First-principles data

At the r2SCAN+rVV10 level, Ag(100)/LaOBr(001), coincidence cell 2 shows a d_min (film–substrate) of 2.96 Å and an interfacial dipole energy of 0.572 eV.
According to r2SCAN+rVV10, ScPt(110)/GeS(100) has a d_min (film–substrate) of 2.48 Å and an interfacial dipole energy of -0.524 eV.
At the r2SCAN+rVV10 level, CaO(100)/SiC2N4(100) shows a d_min (film–substrate) of 1.65 Å and an interfacial dipole energy of -4.75 eV.
At the r2SCAN+rVV10 level, Au(100)/SrBiO3(010), coincidence cell 2 shows a d_min (film–substrate) of 2.14 Å and an interfacial dipole energy of 0.523 eV.
At the r2SCAN+rVV10 level, P4/mbm Hf3Si2(100) on I-42m Cu2CdSiTe4(110) shows a d_min (film–substrate) of 2.27 Å and an interfacial dipole energy of -1.36 eV.
At the r2SCAN+rVV10 level, Fm-3m ZrC(100) on Fm-3m Li3Sb(111) shows a d_min (film–substrate) of 2.06 Å and an interfacial dipole energy of 0.942 eV.
At the r2SCAN+rVV10 level, NbB(010)/Bi2O2Se(103) shows a d_min (film–substrate) of 2.02 Å and an interfacial dipole energy of -0.0736 eV.
According to r2SCAN+rVV10, NdN(100)/InP(100) has a d_min (film–substrate) of 1.72 Å and an interfacial dipole energy of -1.60 eV.
At the r2SCAN+rVV10 level, Ta2Se(001)/CdTe(100) shows a d_min (film–substrate) of 2.94 Å and an interfacial dipole energy of -0.478 eV.
According to r2SCAN+rVV10, Pmmm KAuO2(010) on Fm-3m MgO(100) has a d_min (film–substrate) of 2.18 Å.
According to r2SCAN+rVV10, HfN(100)/Lu2Si2O7(110), coincidence cell 2 has a d_min (film–substrate) of 2.17 Å and an interfacial dipole energy of -0.606 eV.
At the r2SCAN+rVV10 level, Fe3C(010)/SiC(110) (F-43m), coincidence cell 2 shows a d_min (film–substrate) of 1.91 Å and an interfacial dipole energy of -0.813 eV.
According to r2SCAN+rVV10, Pm-3m RuAl(100) on P63/mmc Na3As(10-10), fit 3 has a d_min (film–substrate) of 2.45 Å and an interfacial dipole energy of 2.48 eV.
At the r2SCAN+rVV10 level, Pd2B(010)/HfSiO4(110) shows a d_min (film–substrate) of 1.45 Å and an interfacial dipole energy of 0.223 eV.
According to r2SCAN+rVV10, Fm-3m Cu(110) on Fd-3m La2Zr2O7(110), fit 2 has a d_min (film–substrate) of 1.92 Å and an interfacial dipole energy of 1.53 eV.
According to r2SCAN+rVV10, AuZn(110)/IrAs3(110) has a d_min (film–substrate) of 2.51 Å and an interfacial dipole energy of 0.457 eV.